- δ-NbN(100)/TaC(100): r2SCAN+rVV10 work of separation W_sep 3.56 J m-2, shortest distance across the interface 2.20 Å, contact potential difference (CPD) -0.361 eV